compound; system; method; remark; result
Ru on the Al site at the coincidence interface between Al3Sc(111) and O-terminated α-quartz SiO2(0001); substituting on the most compressed Al site, one solute atom per 0.87 nm², matched at 3:4 surface cells, rotated by 30°, SiO2 strained by 1.7% and 1.7%; r2SCAN; "not checked against measurements; an idealized interface, with no sites tried inside the SiO2; the partner has distorted; a lower structure may exist; the solute relaxes over 1 Å off that site"; impurity segregation energy with respect to a substitutional lattice site in bulk Al3Sc (negative if bound) 0.64 eV
Ni substituting for Al at the Σ3 (112)[1-10] symmetric tilt grain boundary in L1_2 Al3Sc; one solute atom per 1.64 nm²; RPBE; not checked against measurements; min E_seg vs. substitutional solute in bulk Al3Sc (E_seg < 0: segregation favored) -0.12 eV
Mo_Al at the Al3Sc(111)//Ru(0001) CSL interface; substituting for Al 1.1 Å from the interface plane, one solute atom per 0.87 nm², matched at 3:13 surface cells, rotated by 16.1°, Ru strained by 2.7% and 2.7%; r2SCAN; "not checked against measurements; an idealized interface, with no sites tried inside the Ru"; impurity segregation energy with respect to a substitutional lattice site in bulk Al3Sc (negative if bound) 0.12 eV
substitutional Ti_Sc at the coincidence boundary between Al3Sc (111) and Si-terminated 3C-SiC (111); one solute atom per 1.16 nm², matched at 4:13 surface cells, rotated by 13.9°, SiC strained by 4.1% and 4.1%; r2SCAN; "not checked against measurements; an idealized interface, with no sites tried inside the SiC"; min E_seg vs. substitutional solute in bulk Al3Sc (E_seg < 0: segregation favored) -0.80 eV
Ti substituting for Al at the coincidence interface of Al3Sc(111) with Ti(0001); one solute atom per 0.87 nm², matched at 1:4 surface cells, rotated by 0°, Ti strained by -1.6% and -1.6%; RPBE; "not checked against measurements; an idealized interface, with no sites tried inside the Ti"; min E_seg vs. substitutional solute in bulk Al3Sc (E_seg < 0: segregation favored) -0.01 eV